Calculated properties

formula  system  method  remark  transition level above valence band of amorphous Si3N4 (+2/0) [eV]
Si_i point defect near the SiO$_{2}$-on-Si$_{3}$N$_{4}$ interface  1.8 Å into the amorphous SiO2 from interface 1, bonded to 1 N + 2 O + 1 Si at charge +2, bonded to 2 O + 2 Si at charge 0  DFT (r2SCAN)  one site in one model; includes a wider rearrangement of the stack; the defect moves or rebonds away from this site; not converged with the cell's size; the same calculation in HSE06 missed its lab check  1.02